DFT results

We ran DFT (r2SCAN) on the (100) facet of CaGaSiZn2 in No. 119 (4.0-Å-thick slab) and found that its mean nearest-neighbour distance is 2.619 angstrom, its vertical distance between the film's topmost and bottommost nuclei is 2.457 angstrom and its min. internuclear distance is 2.469 angstrom.
When the (100) facet of CuP2Zr in No. 129 (8.9-Å-thick slab) is calculated with DFT (r2SCAN), the mean nearest-neighbour distance is 2.458 angstrom, the vertical distance between the film's topmost and bottommost nuclei is 7.258 angstrom and the min. internuclear distance is 2.283 angstrom.
When the (001) facet of Hf2Ir in No. 139 (15.6-Å-thick slab) is calculated with DFT (r2SCAN), the mean nearest-neighbour distance is 2.780 angstrom, the vertical distance between the film's topmost and bottommost nuclei is 13.74 angstrom and the min. internuclear distance is 2.676 angstrom.
We ran DFT (r2SCAN) on the (110) surface of Cu2HgGeSe2Te2 in Fmm2 (14.9 Å film) and found that its mean nearest-neighbour distance is 2.466 angstrom, its vertical distance between the film's topmost and bottommost nuclei is 14.60 angstrom and its min. internuclear distance is 2.335 angstrom.